Simulation summary

- ordered Rb₃P₀.₅As₀.₅ [P6̄m2, #187], (112̄0) slab, 6.1 Å thick film: PBE ionisation energy 1.98 eV